Relaxed structures from a DFT study of W on Ge's site at the 30° Shockley partial in Ge (Fd-3m)

They can include metastable forms and reference structures, such as a clean host or a free molecule. Learned potentials proposed many of the starting structures, and made any amorphous part.

The defect in the perfect supercell (Ge575W, charge -1, net moment 1 μB), relaxed in r2SCAN:
576
Lattice="20.8635 -19.6703 0 20.8635 19.6703 0 0 0 16.0607" pbc="T T T"
Ge 20.864 -17.213 0.001
Ge 23.181 -16.393 0
Ge 16.228 -13.933 0.001
Ge 23.183 -13.934 0
Ge 18.546 -13.113 0
Ge 25.5 -13.114 -0.001
Ge 11.59 -10.656 0.001
Ge 18.546 -10.655 0
Ge 13.908 -9.836 0
Ge 20.864 -9.836 -0.001
Ge 13.909 -7.378 0
Ge 20.865 -7.377 -0.001
Ge 27.811 -7.376 0.005
Ge 9.272 -6.557 0
Ge 16.227 -6.558 -0.001
Ge 30.124 -6.554 0.012
Ge 9.273 -4.099 0
Ge 16.228 -4.099 -0.001
Ge 23.184 -4.099 -0.001
Ge 30.149 -4.095 0.003
Ge 4.635 -3.28 0.001
Ge 11.59 -3.279 -0.001
Ge 18.546 -3.28 -0.001
Ge 4.636 -0.821 0.001
Ge 11.591 -0.82 -0.001
Ge 18.546 -0.822 -0.002
Ge 25.503 -0.823 0
Ge 32.452 -0.808 0.016
Ge 39.409 -0.823 0.001
Ge -0.002 -0.001 0.002
Ge 6.953 -0.001 0
Ge 13.909 0 -0.001
Ge 20.864 -0.001 -0.001
Ge 27.821 -0.003 0
Ge 34.773 0.003 0.003
Ge 6.954 2.457 -0.001
Ge 20.863 2.457 -0.001
Ge 27.819 2.456 0.001
Ge 34.773 2.459 0.003
Ge 9.272 3.278 -0.001
Ge 16.227 3.278 -0.002
Ge 23.182 3.277 0
Ge 30.136 3.278 0.001
Ge 37.091 3.279 0.002
Ge 23.18 5.736 0
Ge 30.135 5.736 0.001
Ge 18.543 6.559 0
Ge 25.499 6.556 0.001
Ge 32.454 6.556 0.001
Ge 25.498 9.015 0.001
Ge 13.911 9.813 0.002
Ge 20.859 9.836 0.001
Ge 27.816 9.835 0.001
Ge 20.864 12.295 0.003
Ge 27.818 12.293 0.001
Ge 16.224 13.106 0.023
Ge 23.181 13.113 0.002
Ge 23.18 15.571 0.001
Ge 18.538 16.388 0.001
Ge 19.703 -16.393 2.008
Ge 19.705 -13.935 2.008
Ge 26.661 -13.933 2.006
Ge 15.068 -13.114 2.009
Ge 22.022 -13.115 2.007
Ge 15.068 -10.656 2.008
Ge 22.023 -10.656 2.007
Ge 28.982 -10.652 2.003
Ge 10.431 -9.836 2.008
Ge 17.386 -9.836 2.007
Ge 24.341 -9.836 2.006
Ge 10.432 -7.377 2.008
Ge 17.386 -7.378 2.007
Ge 24.337 -7.378 2.009
Ge 31.306 -7.37 2.007
Ge 12.749 -6.557 2.007
Ge 19.704 -6.558 2.006
Ge 26.653 -6.558 2.01
Ge 33.633 -6.565 2.006
Ge 5.795 -4.099 2.008
Ge 12.75 -4.099 2.007
Ge 19.706 -4.1 2.006
Ge 26.663 -4.099 2.007
Ge 33.61 -4.102 2.003
Ge 8.113 -3.279 2.008
Ge 15.068 -3.279 2.006
Ge 22.024 -3.28 2.006
Ge 28.982 -3.28 2.004
Ge 35.928 -3.283 2.005
Ge 1.159 -0.821 2.009
Ge 8.114 -0.821 2.007
Ge 15.068 -0.821 2.006
Ge 22.024 -0.821 2.006
Ge 28.978 -0.82 2.01
Ge 35.93 -0.825 2.009
Ge 3.477 -0.001 2.008
Ge 10.432 0 2.007
Ge 17.387 -0.002 2.006
Ge 24.342 -0.002 2.006
Ge 31.292 0.011 2.015
Ge 38.248 -0.003 2.008
Ge 3.478 2.458 2.008
Ge 10.432 2.458 2.006
Ge 17.386 2.456 2.005
Ge 24.341 2.457 2.007
Ge 31.292 2.466 2.014
Ge 38.249 2.456 2.009
Ge 5.796 3.279 2.007
Ge 12.75 3.279 2.006
Ge 19.704 3.278 2.007
Ge 26.659 3.277 2.008
Ge 33.613 3.279 2.01
Ge 12.749 5.737 2.004
Ge 19.703 5.737 2.006
Ge 26.658 5.736 2.008
Ge 33.613 5.737 2.01
Ge 15.07 6.549 2.01
Ge 8.115 6.559 2.005
Ge 22.021 6.557 2.008
Ge 28.976 6.557 2.009
Ge 15.07 9.004 2.009
Ge 22.02 9.015 2.007
Ge 28.976 9.015 2.008
Ge 10.436 9.841 1.999
Ge 17.385 9.839 2.008
Ge 24.339 9.835 2.009
Ge 17.402 12.3 2.018
Ge 24.342 12.293 2.01
Ge 19.715 13.113 2.017
Ge 26.659 13.113 2.009
Ge 19.704 15.572 2.008
Ge 22.021 16.391 2.01
Ge 20.863 -17.214 4.016
Ge 23.181 -16.393 4.015
Ge 16.227 -13.936 4.016
Ge 23.183 -13.934 4.015
Ge 18.544 -13.115 4.015
Ge 25.501 -13.113 4.014
Ge 11.59 -10.655 4.016
Ge 18.545 -10.657 4.015
Ge 25.502 -10.655 4.013
Ge 13.908 -9.836 4.016
Ge 20.863 -9.837 4.014
Ge 27.82 -9.835 4.011
Ge 13.908 -7.377 4.015
Ge 20.861 -7.378 4.015
Ge 27.821 -7.376 4.013
Ge 9.273 -6.557 4.016
Ge 16.226 -6.558 4.014
Ge 23.178 -6.558 4.015
Ge 30.141 -6.56 4.011
Ge 9.273 -4.099 4.015
Ge 16.227 -4.099 4.014
Ge 23.182 -4.099 4.014
Ge 30.138 -4.1 4.013
Ge 37.087 -4.099 4.015
Ge 4.636 -3.279 4.016
Ge 11.591 -3.279 4.015
Ge 18.546 -3.281 4.013
Ge 25.501 -3.28 4.014
Ge 32.457 -3.283 4.009
Ge 4.637 -0.82 4.016
Ge 11.591 -0.821 4.015
Ge 18.546 -0.823 4.013
Ge 25.5 -0.821 4.015
Ge 32.452 -0.823 4.017
Ge 39.407 -0.823 4.016
Ge -0.002 -0.002 4.016
Ge 6.955 0 4.015
Ge 13.909 -0.001 4.014
Ge 20.864 -0.001 4.014
Ge 27.819 -0.001 4.016
Ge 34.771 -0.003 4.016
Ge 6.956 2.459 4.015
Ge 13.909 2.457 4.014
Ge 20.863 2.457 4.014
Ge 27.817 2.458 4.017
Ge 34.771 2.455 4.017
Ge 9.273 3.28 4.014
Ge 16.229 3.273 4.015
Ge 23.182 3.277 4.015
Ge 30.134 3.284 4.02
Ge 37.089 3.276 4.016
Ge 9.274 5.739 4.013
Ge 16.229 5.73 4.016
Ge 23.181 5.736 4.015
Ge 30.134 5.74 4.018
Ge 11.592 6.56 4.013
Ge 18.545 6.556 4.015
Ge 25.499 6.556 4.016
Ge 32.453 6.557 4.017
Ge 11.591 9.019 4.009
Ge 18.544 9.016 4.015
Ge 25.499 9.015 4.016
Ge 13.91 9.839 4.011
Ge 20.863 9.834 4.017
Ge 27.817 9.835 4.016
Ge 13.907 12.3 4.022
Ge 20.872 12.294 4.022
Ge 27.819 12.293 4.016
Ge 16.229 13.112 4.02
Ge 23.187 13.113 4.02
Ge 23.182 15.572 4.017
Ge 18.543 16.389 4.016
Ge 19.703 -16.394 6.023
Ge 19.704 -13.936 6.023
Ge 26.661 -13.933 6.022
Ge 15.067 -13.115 6.023
Ge 22.022 -13.115 6.022
Ge 15.067 -10.657 6.023
Ge 22.023 -10.656 6.022
Ge 28.979 -10.653 6.02
Ge 10.431 -9.835 6.024
Ge 17.385 -9.837 6.022
Ge 24.341 -9.836 6.021
Ge 10.432 -7.377 6.024
Ge 17.383 -7.378 6.022
Ge 24.34 -7.377 6.021
Ge 31.295 -7.374 6.024
Ge 12.75 -6.558 6.023
Ge 19.7 -6.558 6.021
Ge 26.659 -6.559 6.021
Ge 33.615 -6.559 6.022
Ge 5.796 -4.099 6.024
Ge 12.75 -4.099 6.022
Ge 19.704 -4.1 6.021
Ge 26.661 -4.1 6.021
Ge 33.61 -4.1 6.021
Ge 8.114 -3.279 6.023
Ge 15.068 -3.28 6.022
Ge 22.022 -3.28 6.021
Ge 28.98 -3.282 6.022
Ge 35.93 -3.283 6.025
Ge 1.158 -0.821 6.024
Ge 8.114 -0.82 6.023
Ge 15.069 -0.822 6.022
Ge 22.023 -0.821 6.022
Ge 28.977 -0.823 6.024
Ge 35.928 -0.824 6.025
Ge 3.476 -0.001 6.023
Ge 10.432 0 6.022
Ge 17.388 -0.006 6.021
Ge 24.341 -0.001 6.022
Ge 31.295 -0.002 6.025
Ge 38.247 -0.004 6.024
Ge 3.478 2.458 6.023
Ge 10.433 2.459 6.021
Ge 17.389 2.451 6.021
Ge 24.34 2.457 6.023
Ge 31.294 2.457 6.024
Ge 38.248 2.455 6.024
Ge 5.796 3.279 6.022
Ge 12.751 3.279 6.021
Ge 19.705 3.277 6.022
Ge 26.658 3.278 6.024
Ge 33.612 3.277 6.025
Ge 12.75 5.737 6.021
Ge 19.704 5.736 6.023
Ge 26.657 5.737 6.024
Ge 33.612 5.735 6.024
Ge 8.115 6.559 6.021
Ge 15.069 6.555 6.02
Ge 22.023 6.556 6.023
Ge 28.974 6.56 6.025
Ge 15.067 9.014 6.018
Ge 22.022 9.014 6.024
Ge 28.976 9.017 6.024
Ge 10.435 9.837 6.02
Ge 17.385 9.835 6.023
Ge 24.34 9.834 6.024
Ge 17.385 12.294 6.028
Ge 24.347 12.293 6.026
Ge 19.705 13.112 6.026
Ge 26.663 13.113 6.025
Ge 19.703 15.571 6.025
Ge 22.021 16.39 6.024
Ge 20.863 -17.214 8.031
Ge 23.18 -16.393 8.03
Ge 16.226 -13.936 8.031
Ge 23.182 -13.935 8.03
Ge 18.544 -13.116 8.03
Ge 25.5 -13.114 8.029
Ge 11.59 -10.656 8.031
Ge 18.544 -10.657 8.03
Ge 25.501 -10.655 8.028
Ge 13.908 -9.836 8.031
Ge 20.862 -9.837 8.029
Ge 27.819 -9.835 8.029
Ge 13.909 -7.378 8.031
Ge 20.859 -7.379 8.027
Ge 27.819 -7.376 8.028
Ge 9.274 -6.557 8.032
Ge 16.226 -6.558 8.03
Ge 23.175 -6.558 8.025
Ge 30.14 -6.56 8.036
Ge 9.273 -4.099 8.031
Ge 16.227 -4.1 8.03
Ge 23.181 -4.1 8.028
Ge 30.137 -4.101 8.032
Ge 37.085 -4.101 8.037
Ge 4.636 -3.279 8.031
Ge 11.591 -3.279 8.03
Ge 18.546 -3.281 8.03
Ge 25.499 -3.281 8.028
Ge 32.457 -3.284 8.033
Ge 4.636 -0.821 8.031
Ge 11.591 -0.821 8.03
Ge 18.547 -0.823 8.03
Ge 25.5 -0.822 8.03
Ge 32.453 -0.824 8.032
Ge 39.406 -0.823 8.033
Ge 6.954 0 8.03
Ge 13.909 -0.001 8.029
Ge 20.864 -0.002 8.03
Ge 27.819 -0.002 8.031
Ge 34.771 -0.004 8.034
Ge 6.955 2.458 8.03
Ge 13.909 2.457 8.029
Ge 20.864 2.457 8.03
Ge 27.817 2.457 8.031
Ge 34.771 2.454 8.032
Ge 9.273 3.279 8.029
Ge 16.229 3.272 8.026
Ge 23.182 3.277 8.031
Ge 30.134 3.281 8.03
Ge 37.089 3.275 8.032
Ge 9.274 5.738 8.03
Ge 16.229 5.728 8.024
Ge 23.181 5.736 8.031
Ge 30.134 5.738 8.031
Ge 11.592 6.558 8.029
Ge 18.545 6.556 8.03
Ge 25.499 6.556 8.032
Ge 32.453 6.556 8.031
Ge 11.59 9.017 8.03
Ge 18.543 9.015 8.032
Ge 25.499 9.015 8.032
Ge 13.91 9.832 8.026
Ge 20.862 9.834 8.031
Ge 27.817 9.835 8.032
Ge 13.902 12.292 8.022
Ge 20.869 12.293 8.03
Ge 27.82 12.294 8.033
Ge 16.223 13.11 8.034
Ge 23.185 13.113 8.031
Ge 23.182 15.571 8.032
Ge 18.541 16.388 8.033
Ge 20.861 19.668 8.031
Ge 19.702 -16.394 10.039
Ge 19.704 -13.936 10.038
Ge 26.66 -13.934 10.037
Ge 15.067 -13.115 10.039
Ge 22.021 -13.115 10.037
Ge 15.068 -10.656 10.038
Ge 22.021 -10.657 10.036
Ge 28.98 -10.654 10.037
Ge 10.431 -9.836 10.039
Ge 17.386 -9.836 10.038
Ge 24.338 -9.837 10.035
Ge 10.432 -7.378 10.039
Ge 17.386 -7.378 10.037
Ge 24.332 -7.379 10.031
Ge 31.297 -7.374 10.042
Ge 12.75 -6.558 10.039
Ge 19.704 -6.559 10.037
Ge 26.647 -6.56 10.03
Ge 33.626 -6.574 10.038
Ge 5.795 -4.099 10.039
Ge 12.75 -4.099 10.038
Ge 19.705 -4.1 10.037
Ge 26.659 -4.101 10.035
Ge 33.609 -4.112 10.038
Ge 8.113 -3.279 10.038
Ge 15.068 -3.279 10.037
Ge 22.024 -3.281 10.037
Ge 28.978 -3.284 10.041
Ge 35.926 -3.287 10.047
Ge 1.158 -0.821 10.039
Ge 8.114 -0.821 10.038
Ge 15.068 -0.821 10.037
Ge 22.024 -0.822 10.037
Ge 28.977 -0.824 10.038
Ge 35.929 -0.827 10.043
Ge 3.476 -0.001 10.038
Ge 10.431 -0.001 10.037
Ge 17.387 -0.002 10.037
Ge 24.342 -0.002 10.038
Ge 31.293 0.004 10.036
Ge 38.246 -0.004 10.041
Ge 3.478 2.457 10.038
Ge 10.432 2.458 10.037
Ge 17.387 2.456 10.036
Ge 24.341 2.457 10.039
Ge 31.293 2.461 10.037
Ge 38.248 2.455 10.039
Ge 5.795 3.278 10.037
Ge 12.75 3.278 10.036
Ge 19.704 3.278 10.037
Ge 26.659 3.277 10.039
Ge 33.613 3.277 10.04
Ge 12.75 5.736 10.038
Ge 19.703 5.737 10.039
Ge 26.658 5.735 10.039
Ge 33.613 5.735 10.039
Ge 15.072 6.545 10.029
Ge 8.114 6.558 10.037
Ge 22.021 6.556 10.039
Ge 28.976 6.556 10.04
Ge 15.066 8.997 10.029
Ge 22.02 9.015 10.04
Ge 28.976 9.015 10.04
Ge 10.434 9.838 10.04
Ge 17.38 9.834 10.038
Ge 24.339 9.834 10.039
Ge 17.395 12.294 10.037
Ge 24.341 12.293 10.04
Ge 19.71 13.112 10.036
Ge 26.659 13.113 10.04
Ge 19.702 15.571 10.042
Ge 22.02 16.39 10.039
Ge 20.863 -17.213 12.046
Ge 23.18 -16.393 12.045
Ge 16.227 -13.935 12.046
Ge 23.181 -13.935 12.044
Ge 18.545 -13.115 12.046
Ge 25.498 -13.116 12.044
Ge 11.59 -10.656 12.046
Ge 18.546 -10.656 12.045
Ge 25.499 -10.657 12.043
Ge 13.909 -9.836 12.046
Ge 20.863 -9.837 12.045
Ge 27.814 -9.838 12.043
Ge 13.909 -7.378 12.046
Ge 20.864 -7.378 12.045
Ge 27.806 -7.379 12.03
Ge 9.272 -6.557 12.046
Ge 16.227 -6.558 12.045
Ge 23.182 -6.559 12.044
Ge 9.272 -4.099 12.046
Ge 16.228 -4.099 12.045
Ge 23.184 -4.1 12.044
Ge 30.136 -4.112 12.042
Ge 4.634 -3.28 12.046
Ge 11.59 -3.279 12.045
Ge 18.546 -3.28 12.045
Ge 25.503 -3.282 12.045
Ge 32.446 -3.27 12.033
Ge 4.635 -0.821 12.046
Ge 11.591 -0.821 12.045
Ge 18.546 -0.822 12.045
Ge 25.502 -0.823 12.045
Ge 32.45 -0.815 12.041
Ge 39.409 -0.821 12.049
Ge -0.002 -0.001 12.047
Ge 6.953 -0.001 12.045
Ge 13.909 0 12.045
Ge 20.864 -0.001 12.045
Ge 27.821 -0.003 12.047
Ge 6.954 2.457 12.045
Ge 13.909 2.458 12.044
Ge 20.863 2.457 12.045
Ge 27.819 2.455 12.046
Ge 34.772 2.454 12.047
Ge 9.272 3.278 12.044
Ge 16.227 3.276 12.043
Ge 23.181 3.277 12.046
Ge 30.136 3.277 12.047
Ge 37.09 3.277 12.047
Ge 9.274 5.736 12.045
Ge 16.226 5.734 12.043
Ge 23.18 5.736 12.046
Ge 30.135 5.735 12.047
Ge 11.591 6.562 12.045
Ge 18.542 6.559 12.045
Ge 25.499 6.556 12.047
Ge 32.454 6.556 12.047
Ge 11.593 9.017 12.048
Ge 18.539 9.018 12.048
Ge 25.498 9.014 12.047
Ge 13.914 9.839 12.024
Ge 20.859 9.835 12.046
Ge 27.817 9.835 12.047
Ge 20.862 12.294 12.049
Ge 27.818 12.293 12.047
Ge 16.245 13.117 12.045
Ge 23.18 13.112 12.047
Ge 23.18 15.571 12.047
Ge 18.539 16.391 12.049
Ge 30.123 -6.574 12.054
Ge 37.086 -4.095 12.059
Ge 34.773 -0.004 12.052
Ge 13.929 12.307 12.063
Ge 28.971 -10.673 14.046
Ge 31.275 -9.829 14.045
Ge 26.663 -6.56 14.049
Ge 33.598 -4.107 14.03
Ge 15.068 6.56 14.049
Ge 15.06 9.015 14.041
Ge 19.708 -16.387 14.054
Ge 19.707 -13.931 14.054
Ge 26.654 -13.942 14.051
Ge 15.068 -13.115 14.054
Ge 22.024 -13.112 14.053
Ge 15.068 -10.656 14.053
Ge 22.025 -10.654 14.052
Ge 10.431 -9.836 14.054
Ge 17.386 -9.836 14.053
Ge 24.342 -9.835 14.052
Ge 10.432 -7.378 14.054
Ge 17.387 -7.378 14.053
Ge 24.344 -7.377 14.052
Ge 31.298 -7.361 14.076
Ge 12.749 -6.558 14.053
Ge 19.704 -6.558 14.052
W 33.615 -6.559 14.054
Ge 5.795 -4.099 14.054
Ge 12.75 -4.099 14.053
Ge 19.706 -4.1 14.052
Ge 26.666 -4.101 14.052
Ge 8.113 -3.279 14.053
Ge 15.068 -3.279 14.052
Ge 22.024 -3.28 14.052
Ge 28.986 -3.286 14.053
Ge 35.917 -3.262 14.061
Ge 1.157 -0.823 14.054
Ge 8.113 -0.821 14.053
Ge 15.068 -0.821 14.052
Ge 22.024 -0.822 14.052
Ge 28.981 -0.827 14.054
Ge 35.945 -0.809 14.06
Ge 3.474 -0.004 14.054
Ge 10.431 0 14.052
Ge 17.387 -0.001 14.052
Ge 24.343 -0.002 14.053
Ge 31.298 -0.003 14.058
Ge 38.256 0.01 14.056
Ge 3.474 2.453 14.053
Ge 10.432 2.458 14.052
Ge 17.386 2.457 14.052
Ge 24.341 2.456 14.053
Ge 31.295 2.455 14.055
Ge 38.255 2.465 14.055
Ge 5.791 3.272 14.052
Ge 12.749 3.281 14.051
Ge 19.704 3.279 14.053
Ge 26.659 3.277 14.054
Ge 33.613 3.277 14.055
Ge 12.749 5.739 14.051
Ge 19.702 5.737 14.053
Ge 26.658 5.735 14.054
Ge 33.613 5.735 14.054
Ge 8.105 6.546 14.051
Ge 22.02 6.557 14.054
Ge 28.976 6.556 14.054
Ge 22.019 9.016 14.054
Ge 28.976 9.015 14.054
Ge 17.377 9.84 14.054
Ge 24.338 9.835 14.054
Ge 17.382 12.3 14.065
Ge 24.34 12.293 14.055
Ge 19.699 13.111 14.057
Ge 26.658 13.113 14.054
Ge 19.7 15.569 14.055
Ge 22.018 16.389 14.055
Ge 11.585 9.017 16.047
Ge 13.903 12.266 16.043
Ge 25.503 -10.655 16.059
Ge 27.821 -9.836 16.054
Ge 23.182 -6.558 16.059
Ge 37.088 -4.102 16.058
Ge 25.503 -3.282 16.059
Ge 32.466 -3.261 16.052
Ge 13.909 2.459 16.059
Ge 9.272 5.735 16.058
Ge 16.225 5.736 16.057
Ge 11.589 6.561 16.058
Ge 18.54 9.018 16.059
